DFT results

* bare monoclinic HfO2(-111), ordered monolayer of the phosphonic acid C11H25O3P (R-PO(OH)2 → RPO3H* + H*, R = undecyl, H* on a surface anion), 4.58 molecules per nm², 2 per cell: BEEF-vdW on rev-vdW-DF2 geometries (remark: this kind of calculation missed its lab check; such changes were mostly too negative; a proton has passed between the heads, so the equation gives their average form) change in work function after coating, taken as the vacuum-level step with band bending neglected -1.22 eV
* amorphous SiO2 with 4.1 OH/nm², reaction O-H* + InMe3 → O-InMe2* + CH4 (InMe3 = trimethylindium), 1.45 nm² cell: optB88-vdW//r2SCAN+rVV10 (remark: not checked against measurements; one patch of a glass that a learned potential made; the slab has a lower form) E(adsorbed products) − E(separated reactants) -2.19 eV, overall energy change of reaction from isolated reactants to isolated products -2.00 eV, reaction energy for desorption of the gaseous product 0.19 eV
* Ge-substituted Pbca Hf0.5Zr0.5O2 (antipolar orthorhombic), Ge/(all cations) = 6.25%, clamped to the polar phase's (001) plane at -1% biaxial strain, in its own lowest orientation, one quasi-random Hf15Zr15Ge2O64 cell: DFT (r2SCAN) (remark: not checked against measurements) calculated band gap (counting any defect levels) 3.98 eV
* an O vacancy in amorphous In-Ga-Zn oxide (In:Ga:Zn = 5:1:6): DD-PBE0 (remark: a learned potential made the glass; not checked against measurements; some of its traps are shallow in r2SCAN, and may ionise in a larger cell) spread (σ) between samples of the ε(+2/0) level, each charge at its own most stable site 0.12 eV
* organosilicate glass (SiCOH) with 25% of its bridges as Si-CH2-Si (Si32C16O48H32 model), one N2 molecule, at one cell's lowest site, centred 3.03 Å from the nearest atom of the undisturbed glass, closest contact N to H 2.81 Å, at rest: r2SCAN+rVV10 (remark: the glass is a bond-switching model) maximum guest harmonic frequency in the frozen-host approximation 2490 cm-1, 2nd highest harmonic normal-mode frequency of the gas species with the glass network fixed 140 cm-1, 3rd highest guest harmonic frequency in the frozen-host approximation 100 cm-1, guest harm. vib. freq. (4th highest, glass fixed) 80 cm-1, guest harm. vib. freq. (5th highest, glass fixed) 60 cm-1, guest harm. vib. freq. (6th highest, glass fixed) 40 cm-1
* gas-phase EI fragmentation SbFBr2 + e⁻ → [SbBr2]⁺ + F + 2e⁻: B2GP-PLYP-D3(BJ)//ωB97X-D3(BJ) (remark: not checked against measurements) thermochemical threshold Eth(0 K) 12.55 eV
* intermediate in the gas-phase ligand-exchange reaction MoOCl4 + Al(C2H5)3 → MoO(C2H5)Cl3 + Al(C2H5)2Cl, singlet, with both the old and the new bonds, off the path: PBE0-D3(BJ)//ωB97X-D3(BJ) (remark: not checked against measurements) enthalpy relative to the separated reactants at 298 K -50.1 kJ/mol
* a 3-layer stack of WSi2N4 in AbBcBbA CaAbAaC AbBcBbA stacking, sites lettered from the bottom, anions in capitals: optB86b-vdW (remark: not checked against measurements) lattice constant set equal to that of the freestanding monolayer 2.908 Å, interlayer binding energy per interface 27.48 meV/Å², potential step ΔV (upper minus lower vacuum) 0.0 mV, 2D electric polarization along the upward surface normal 0.000 pC/m
* bare, unpassivated (111) Cu2O, Cl atom (bonded to Cu of the surface) of reacted HCl (split into Cl (on Cu) and H (on O)), coverage 0.81 per nm²: r2SCAN on r2SCAN+rVV10 geometries (remark: another termination may be more stable; the surface is metastable, as it has a lower form; includes a rearrangement of the slab; other products may be lower) atoms-in-molecules (AIM) charge on Cl in the ground state -0.60 e, q_Bader(Cl) with the core hole (hole charge included) 0.05 e, increase in the adsorbate's Bader electron population with the core hole (an overestimate of the charge transfer) 0.36
* amorphous InGaZnO4 of low density (5.53 g/cm³), O atom (bonded to 2 In and 1 Ga; 3.50 Å from the defect) at interstitial H (charge +1; as a hydroxyl; nearest metals Ga at 2.4 Å, Ga at 2.6 Å, Zn at 2.6 Å, Zn at 2.9 Å and Ga at 3.0 Å): HSE06 on r2SCAN geometries (remark: such values missed their lab check; a learned potential made the glass) ¹⁷O quadrupole coupling C_Q (eQV_zz/h) 5.83 MHz
* parallel bilayer of PtS2 on HfS2 midway between AbC AbC and AbC BcA stacking, sites lettered from the bottom, anions in capitals, strained to a common lattice: r2SCAN+rVV10 (remark: not checked against measurements) ΔE relative to AbC AbC stacking 26.40 meV per unit cell, d_int (distance between the layers' facing atomic planes) 3.130 Å, potential step ΔV (upper minus lower vacuum) -30.4 mV
* wurtzite CdSe [P63mc], interstitial Ta: DD-RSH-CAM (remark: this charge state isn't settled) shortest Ta–Se bond length, q = +4 2.41 Å, shortest Ta–Se bond length, q = +3 2.71 Å, shortest Ta–Se bond length, q = +2 2.81 Å
* OH⁻ attack on a GeH2(OH)-TeGeH3 cluster representing GeTe with Ge–Te bond rupture in aqueous medium, 3 further explicit waters, etchant at 1 mol/L, direct path with no adduct: r2SCAN-D4/SMD//B3LYP-D4 (remark: this method missed its lab check) G(reactant complex) − G(separated reactants) at 25 °C 2.9 kJ/mol, Gibbs energy of activation Δ‡G at 25 °C referenced to the separated reactants (Ge–O bond making, Ge–Te bond breaking) 41.9 kJ/mol, ΔG(separated reactants → product complex) at 25 °C -24.0 kJ/mol
* gaseous NiO: ωB97M(2)//PBE0-D3(BJ) energy of the broken-symmetry singlet relative to the triplet 64.4 kJ/mol
* amorphous In-Ga-Zn oxide (In:Ga:Zn = 1:3:6), O atom (bonded to 2 Ga and 1 Zn; 3.71 Å from the defect) at an O vacancy holding two H (charge +2; as one H on metal and a hydroxyl; the missing O was bonded to 1 Ga and 3 Zn; nearest metals Ga at 1.7 Å, Zn at 2.0 Å, Zn at 2.1 Å, Zn at 2.4 Å and Ga at 3.3 Å): HSE06 on r2SCAN geometries (remark: such values missed their lab check; a learned potential made the glass; includes a lasting rearrangement of the glass) ¹⁷O quadrupole coupling C_Q (eQV_zz/h) 4.38 MHz
* pair of neutral Os and Au atoms in vacuum, lowest electronic state found, relative to the separate atoms: scalar-relativistic PBE0 (remark: not checked against measurements) two-body interaction energy at 0.45 Å separation 7867.8 eV, two-body interaction energy at 0.5 Å separation 5480.3 eV, two-body interaction energy at 0.6 Å separation 2807.6 eV, two-body interaction energy at 0.7 Å separation 1553.8 eV, two-body interaction energy at 0.8 Å separation 896.3 eV, two-body interaction energy at 0.9 Å separation 532.1 eV
* reaction TiCpCl3* → TiCpCl2* + Cl* on Al-terminated γ-TiAl(110): r2SCAN+rVV10//rev-vdW-DF2 (remark: this method puts whole depositions too far uphill; the energy of spin polarization is rev-vdW-DF2's; the slab's lower magnetic state isn't used) reaction energy with each species adsorbed separately -0.91 eV
* 3R-MoS2, F_S, on the 3a site with 3 Mo neighbours at a mean 2.40 Å: r2SCAN+rVV10 (remark: this charge state isn't settled) Bader charge on F for defect charge state q = -1 -0.73 e
* hexagonal LaPdHg [P-62m], r2SCAN structure: PBEsol + Boltzmann transport with a constant mean free path (remark: the same calculation in r2SCAN missed its lab check) single-band carrier concentration at 295 K from the absolute value of the mean RH 5.26 ×10²² cm⁻³, Hall mobility per nm of mean free path at 295 K 0.693 cm2/V·s
* Nb [Im-3m], in shear on (112) along [-1-11], other stresses relaxed: DFT (r2SCAN) (remark: the structure may change to another form before the highest stress) true shear stress at a shear strain of 2.4% 0.18 GPa, true shear stress at a shear strain of 3% 0.18 GPa, true shear stress at a shear strain of 3.5% 0.31 GPa, true shear stress at a shear strain of 5.2% 0.89 GPa, true shear stress at a shear strain of 7% 1.62 GPa, true shear stress at a shear strain of 10.5% 3.26 GPa
* amorphous InZnO_x (In/Zn = 1/5), In atom (neighbours O at 2.06, 2.13, 2.18, 2.18 and 2.19 Å; nearest metal Zn at 2.94 Å; 4.95 Å from the defect) at an O vacancy (charge +1; the missing O was bonded to 1 In and 3 Zn; nearest metals Zn at 1.3 Å, Zn at 1.7 Å, Zn at 2.3 Å, In at 2.6 Å and Zn at 3.3 Å): HSE06 on r2SCAN geometries (remark: not checked against measurements; a learned potential made the glass; it may ionize in a larger cell; this method's Ga and In couplings were 30 to 70% too small in two measured radicals; the isotropic part lacks core polarization; this form is never the stable one in HSE06) isotropic part of the ¹¹⁵In hyperfine tensor 87.0 MHz, smallest-magnitude principal value of the ¹¹⁵In hyperfine tensor 85.0 MHz, middle eigenvalue of the In-115 hyperfine matrix (ordered by magnitude) 85.0 MHz, largest-magnitude eigenvalue of the In-115 hyperfine matrix 93.0 MHz
* AgCl (100) surface, reaction Ag* + Cl* + CH4(g) → Ag vacancy + Ag(CH3)(g) + HCl(g) at a top Ag atom (originally bonded to 4 Cl), 1.81 nm² cell: r2SCAN+rVV10 (remark: this method missed its lab check on which materials etch; the whole slab distorted, so it may not be the real surface) overall energy of reaction per atom etched 4.55 eV
* clean Ru(0001) surface, reaction Hf(NMe2)4 → Hf(NMe2)3* + NMe2* (Hf(NMe2)4 = tetrakis(dimethylamido)hafnium) at a full inhibitor layer of butanethiol (bound by BuSH → C4H9S* + ½ H2; 5.7 per nm²), less one molecule per cell,, 1.57 nm² cell, gas at 10 Pa: transition-state theory on r2SCAN+rVV10 (remark: not checked against measurements; from a constrained structure, not a true saddle; the final products' energy is unknown; with estimated vibrations) log₁₀ of the net reaction rate per surface site (s⁻¹) at 150 °C, side reactions ignored -59.3, log₁₀ of the net reaction rate per surface site (s⁻¹) at 250 °C, side reactions ignored -49.3, log₁₀ of the net reaction rate per surface site (s⁻¹) at 350 °C, side reactions ignored -42.4
* gaseous Si(iBu)F2, name: difluoro(isobutyl)silicon: B2GP-PLYP-D3(BJ)//ωB97X-D3(BJ) (remark: not checked against measurements) vertical ionization energy 8.45 eV, IP_ad 7.06 eV, vertical EA 0.85 eV, E(neutral) − E(anion) at the anion's equilibrium geometry 2.17 eV
* C40 VSi2 [P6222]: DFT (r2SCAN) (remark: not checked against measurements) (ρ₀λ)_a, constant mean free path 18.1 ×10⁻¹⁶ Ω m², ρλ along the c axis at constant λ 16.6 ×10⁻¹⁶ Ω m², direction-averaged ρ₀λ product (constant mean free path approximation) 17.5 ×10⁻¹⁶ Ω m²
* Si(110) surface with all other sites capped by H, band of the scissor of SiH2 bonded to two Si (one mode per cell) at the reacting site after the step Si2H6(g) → Si2H5* + H* (at two bonded surface atoms (bare Si and bare Si)), 1.3 nm² cell: DFT-PBEsol (remark: not checked against measurements; the product may have lower forms; rough, from few k-points) in-plane IR intensity per cell (x + y) 12 km/mol
* a vacancy of Mo in free-standing monolayer 2H-MoSe2: hybrid DFT (HSE06) (remark: such values missed their lab check) transition level ε(+/0) measured from the VBM 0.19 eV, transition level ε(+/0) measured down from the CBM 1.79 eV, vacuum-aligned ε(+1/0) -5.54 eV, transition level ε(0/−) measured from the VBM 1.00 eV, transition level ε(0/−) measured down from the CBM 0.98 eV, vacuum-aligned ε(0/-1) -4.73 eV
* wurtzite GaN [P63mc], Mg on Ga's site, charge -1: DFT-PBEsol minimum principal value of the onsite force-constant tensor Φii of the magnesium atom 12.6 eV/Å², on-site IFC of Mg (intermediate axis) 13.9 eV/Å², on-site force constant of Mg along the stiffest direction 13.9 eV/Å²
* antipolar Pbca phase of Hf0.5Zr0.5O2 with La substituted on 6.25% of the cation sites and 1.56% of the O sites vacant for charge compensation, clamped to the polar phase's (001) plane at +3% biaxial strain, in its own lowest orientation, one quasi-random Hf15Zr15La2O63 cell: r2SCAN+rVV10 effective CN of O 3.3, average first-shell bond length of O 2.162 Å
* gaseous ScCl2(NiPr2): PBE0-D3(BJ) Sc-Cl bond length (central atom to ligand) 2.321 Å, Sc-N bond length (central atom to ligand) 1.945 Å, intrinsic atomic orbital partial charge on the central scandium 1.29 e, q_Bader(Sc), central atom 1.98 e
* unpassivated InP(110) surface, etch step *InF + F2(g) → *InF-F + F (on 1 P) (F2 splitting its F-F bond; once the site has reacted with 1 F2), 1.47 nm² cell: r2SCAN+rVV10 (remark: the saddle covers only a later part of the step) indium-fluorine distance in the transition-state geometry, for the bond that forms 3.06 Å, r‡(F-F), bond cleaved in the reaction 2.74 Å, lower bound on the barrier's imaginary frequency along the reaction coordinate at the transition state 69 cm-1
* ferroelectric orthorhombic ZrO2, Se_O, on the 4a site with 3 Zr + 1 O neighbours at a mean 2.23 Å: DFT (r2SCAN) (remark: this charge state isn't settled) Bader charge on Se for defect charge state q = -2 -1.03 e, Bader charge on Se for defect charge state q = -4 -1.05 e